{"compound": "Fe4Ir8In3Ga", "space_group": "Pm-3m", "method": "r²SCAN", "net magnetization [μB/atom]": 1.12}
{"compound": "orthorhombic CaAsF", "space_group": "#63", "method": "PBEsol", "remark": "doubtful: the k-mesh, or the interpolation on it, may be too coarse", "density of states N(E) averaged over approximately E_F ± 0.2 eV [states/eV per atom]": 0.115}